Computed values

## HfTiS$_3$Se in Cm, #8, +1.8% shear strain between [001] and [010]
LDA results
remark: doubtful: the gap is so narrow that the bands may be crossed or inverted
calculated E$_g$ (direct): 0.151 eV

## BaCu$_2$TiS$_4$ in I222, #23, at 3 GPa
GW (G₀W₀@r2SCAN) results
calculated E$_g$ (direct): 1.393 eV

## Sr$_2$CaBr$_6$ in C2/m, #12
HSE06+D3 results
calculated E$_g$ (direct): 5.473 eV

## YLuTa2O8 in I-4
HSE06 results
calculated E$_g$ (direct): 6.247 eV